DFT results

According to HSE, KRhSe₂ (space group P3̄m1, #164) has an average volume per atom of 23.0 Å3/atom.

At the TM level, a freestanding sheet of CoSe₂ (space group P3̄m1, #164) (1-layer) shows a DOS near E_F (about ±0.2 eV) of 0.733 states/eV per atom.

According to HSE, the (100) surface of Ba3Pd2Ga2 (space group Immm) (10.9 Å film) has a calculated E_g of 0.00 eV.

At the HISS+SOC level, the (112̄0) face of BaNiF₆ (space group R3̄m, #166) (thickness t = 7.3 Å) shows a valence band maximum below the vacuum level of 11.55 eV.

According to r²SCAN, Ga₂Al₆N₄Sb₃As (space group Cm, #8) has a DOS near E_F (about ±0.4 eV) of 0.228 states/eV per atom.

According to HSE, a Pb atom occupying an In lattice site (site 2 of 7) in In₇P₆As (space group R3m, #160) (1 out of 21) (remark: doubtful: it includes the strain energy of another functional's geometry) has a substitution energy of 1.81 eV.

At the vdW-DF2 level, the (010) face of In₂Ga₃As₃Sb₂ (space group Cm, #8) (thickness t = 8.5 Å) (remark: doubtful: it includes the strain energy of another functional's geometry) shows a γ_surf of 0.38 J m⁻².

According to B3PW91, a neutral Rh-on-Co antisite in RhCo₃Sb₁₂ (space group R3̄, #148) (32-atom supercell) has a calculated largest energy gap near the Fermi level of 0.677 eV and a calculated energy separation between the highest filled and lowest empty states of 0.677 eV.

At the r²SCAN level, a Sb atom occupying a Si lattice site (site 2 of 2) in MgBeSi₂P₄ (space group I4̄, #82) (1 out of 10) shows a substitution energy of 2.01 eV.

According to rMS-RPBEl, the (100) face of GeSiC₂ (space group Ama2, #40) (thickness t = 10.6 Å) has a DOS near E_F (about ±0.2 eV) of 0.238 states/eV per atom.

According to r²SCAN, Ta₃V₂C₅ (space group I4/mmm, #139) has a DOS near E_F (about ±0.2 eV) of 0.487 states/eV per atom.

At the GGA-PBEsol level, a Se atom occupying an I lattice site in a sheet of RhClI₂ (1 out of 16) shows a valence band maximum below the vacuum level of 5.59 eV.

At the MS1 level, Sc₄AsP₂Se (space group P4/mmm, #123) shows an average volume per atom of 19.9 Å3/atom.

At the GGA-PBEsol level, Y₄Ni₂SnGe₄ (space group P1̄, #2) shows a DOS near E_F (about ±0.4 eV) of 0.483 states/eV per atom.

At the SG4 level, a neutral Zn-on-Mg antisite (site 2 of 2) in MgZnO2 (space group P-421m) (32-atom cell) shows a calculated largest energy gap near the Fermi level of 1.636 eV and a calculated energy separation between the highest filled and lowest empty states of 1.636 eV. As measured, Mg0.5Zn0.5O (alloy) has a band gap of 4.5 eV (film, metastable solid solution).

According to r²SCAN, the (101) face of Fe₅Ir (space group P4/mmm, #123) (thickness t = 8.0 Å) has a γ_surf of 2.63 J m⁻².

According to GGA-PBEsol, a Pt atom occupying a Pd lattice site (next to 1 Bi, 7 Pd and 3 Se) in Pd₄BiSe (space group C2/m, #12) (1 out of 16) has a DOS near E_F (about ±0.4 eV) of 0.493 states/eV per atom.

At the r²SCAN+rVV10 level, Sc₆Zn₂CS (space group C2/m, #12) shows an average volume per atom of 18.9 Å3/atom.

According to r²SCAN+D3(BJ), a sheet of Ni2AsSe2 (space group P63/mmc) (1 layer) has a DOS near E_F (about ±0.2 eV) of 0.450 states/eV per atom.

According to r²SCAN+D3(BJ)-ATM, a Cd atom occupying a Zn lattice site in ZnTiNb₂O₈ (space group P2, #3) (1 out of 4) has a calculated largest energy gap near the Fermi level of 2.980 eV and a calculated energy separation between the highest filled and lowest empty states of 2.980 eV.

At the HSE12s level, SnN2 (space group Pa-3) shows a calculated smallest direct gap of 2.866 eV.

At the HISS level, the (101̄0) face of Ta₂PdAl₃ (space group P6₃/mmc, #194) (thickness t = 4.5 Å) shows a work function Φ of 4.45 eV.

According to r²SCAN, Ag₃InP₂O₈ (space group C2/m, #12) has a calculated E_g of 1.78 eV.

According to r²SCAN, the (110) face of Ta₄Ru₃Al (space group P4/mmm, #123) (thickness t = 6.3 Å) has a work function Φ of 4.46 eV.